DFT results

Crystal	Symmetry	System	Theory	Remark	Result
hydroxylated hexagonal La2O3(0001), with 10.0 OH per nm²	-	surface O atom (bonded to H and 2 La; accepting an H bond from O; level with the surface's top heavy atom)	r²SCAN+rVV10	one of several forms of this termination; the surface is metastable, as it has a lower form	O–H bond length 0.96 Å; shortest O–La bond length 2.48 Å; O-La bond length (max) 2.50 Å; H-bond distance as acceptor, measured to the H on the donor O 2.12 Å
dissociation of adsorbed NH2NH into adsorbed NHNH and H on Ru(10-15)	-	-	rev-vdW-DF2	-	d_TS(N-H), breaking bond 1.42 Å; ν_imag of the transition state (magnitude, slab frozen) 1253 cm⁻¹; net atomic Bader charges summed over the adsorbate in the transition state -0.52 e; ZPE(TS) − ZPE(reactant state) -0.23 eV
Al replacing a host Hf atom at the head-to-tail 90° domain wall lying in the (011) plane of orthorhombic HfO2 (Pca2_1, No. 29)	-	b–c twin boundary via (a,c,b), defect with q = -1 at (0.5, 0.5, 0) in nonpolar parent coordinates, areal defect density 1/(74 Å²), boundary migrates with O remaining in the same cation tetrahedron	r²SCAN+rVV10	not checked against measurements	energy barrier for moving the defect-free domain wall over the same wall area 0.069 eV
the reactant complex of the gas-phase ligand exchange MoF6 + AlCl3 → MoClF5 + AlCl2F	-	singlet	ωB97X-D3(BJ)	-	S_rel (298 K, 1 bar, separated reactants as zero) -137.8 J/(mol K); overall charge on the first reactant's atoms by Hirshfeld (stockholder) partitioning 0.29 e
cubic titanium nitride (TiN)	No. 225	Mo interstitial (Mo_i)	r²SCAN	-	QTAIM atomic charge q(Mo) 0.70 e; Mo magnetic moment 0.0 μ_B; trace of the relaxation volume tensor 25.2 Å3; shortest molybdenum-nitrogen distance 1.95 Å; shortest molybdenum-titanium distance 2.09 Å
the gas-phase dissociative electron attachment e⁻ + TiCpCl3 → TiCpCl2⁻ + Cl	-	-	B2GP-PLYP-D3(BJ)//ωB97X-D3(BJ)	not checked against measurements	thermochemical onset at 0 K 2.51 eV
hydroxylated monoclinic HfO2(-111), with 2.3 terminal OH and 2.3 bridging OH per nm²	-	band of the bend of OH bonded to Hf (one mode per cell) at the reacting site before the step OH* + aniline → NHPh* + H2O, 1.3 nm² cell	GGA-PBEsol	such values missed their lab check in r2SCAN+rVV10	harmonic vibrational wavenumber ν̃ 685 cm⁻¹
[Ta(C2O4)(OH)4]⁻ in aqueous solution	-	distorted octahedral, singlet, ligand bound by 2 carboxyl O; ligand, in any protonation state: oxalate	B3LYP-D4/C-PCM with no outer waters	-	maximum harmonic vibrational wavenumber 3832 cm⁻¹